crystal	case	functional	remark	result
gas-phase reaction TaCl3(OiPr)2 → TaCl3(OiPr) + OiPr	-	r2SCAN-D4//PBE0-D3(BJ)	not checked against measurements	bond dissociation enthalpy, ΔH_298 403.1 kJ mol⁻¹
gas-phase reaction GaMe2(NC4H8) → GaMe2 + NC4H8	NC4H8: pyrrolidino	PBE0-D3(BJ)	not checked against measurements	bond dissociation enthalpy, ΔH_298 311.7 kJ mol⁻¹; reaction entropy at a temperature of 298 K and a pressure of 1 bar 175 J/(mol K)
gas-phase reaction Al(OEt)3 → Al(OEt)2 + OEt	-	PBE0-D3(BJ)	not checked against measurements	bond dissociation enthalpy, ΔH_298 447.0 kJ mol⁻¹; reaction entropy at a temperature of 298 K and a pressure of 1 bar 206 J/(mol K)
gas-phase reaction RhCp(CO)(N2) → RhCp(N2) + CO	-	ωB97M-V//PBE0-D3(BJ)	not checked against measurements	bond dissociation enthalpy, ΔH_298 198.2 kJ mol⁻¹; ΔG (298 K, 1 bar) 147 kJ mol⁻¹; ΔG (500 K, 1 bar) 112 kJ mol⁻¹; ΔG (700 K, 1 bar) 77 kJ mol⁻¹
the gas-phase reaction SnCl3(NH2) → SnCl2(NH2) + Cl	-	ωB97M-V//PBE0-D3(BJ)	-	bond dissociation enthalpy, ΔH_298 353.5 kJ mol⁻¹; ΔG (298 K, 1 bar) 314 kJ mol⁻¹; ΔG (500 K, 1 bar) 286 kJ mol⁻¹; ΔG (700 K, 1 bar) 258 kJ mol⁻¹
gas-phase reaction Ge(Me-amd)2 → Ge(Me-amd) + Me-amd	Me-amd: N,N'-dimethylacetamidinato	PBE0-D3(BJ)	not checked against measurements	bond dissociation enthalpy, ΔH_298 282.7 kJ mol⁻¹; reaction entropy at a temperature of 298 K and a pressure of 1 bar 199 J/(mol K)
gas-phase reaction TiMeCl3 → TiCl3 + Me	-	ωB97M-V//PBE0-D3(BJ)	-	bond dissociation enthalpy, ΔH_298 207.8 kJ mol⁻¹; ΔG (298 K, 1 bar) 162 kJ mol⁻¹; ΔG (500 K, 1 bar) 131 kJ mol⁻¹; ΔG (700 K, 1 bar) 101 kJ mol⁻¹
gas-phase reaction SeF → Se + F	-	PBE0-D3(BJ)	-	bond dissociation enthalpy, ΔH_298 329.6 kJ mol⁻¹; reaction entropy at a temperature of 298 K and a pressure of 1 bar 101 J/(mol K)
gas-phase reaction Mn(allyl)2 → Mn(allyl) + allyl	-	ωB97M-V//PBE0-D3(BJ)	not checked against measurements; a ground state's spin is unsure	bond dissociation enthalpy, ΔH_298 222.3 kJ mol⁻¹; ΔG (298 K, 1 bar) 165 kJ mol⁻¹; ΔG (500 K, 1 bar) 125 kJ mol⁻¹; ΔG (700 K, 1 bar) 85 kJ mol⁻¹
gas-phase reaction Ag(EtCp) → Ag + EtCp	-	CCSD(T)//PBE0-D3(BJ)	not checked against measurements	bond dissociation enthalpy, ΔH_298 147.5 kJ mol⁻¹
gas-phase reaction Ag(OEt) → Ag + OEt	-	PBE0-D3(BJ)	not checked against measurements	bond dissociation enthalpy, ΔH_298 157.9 kJ mol⁻¹; reaction entropy at a temperature of 298 K and a pressure of 1 bar 124 J/(mol K)
gas-phase reaction Zn(nPr)Cl → ZnCl + nPr	-	PBE0-D3(BJ)	the same calculation in ωB97M-V missed its lab check	bond dissociation enthalpy, ΔH_298 280.5 kJ mol⁻¹; reaction entropy at a temperature of 298 K and a pressure of 1 bar 167 J/(mol K)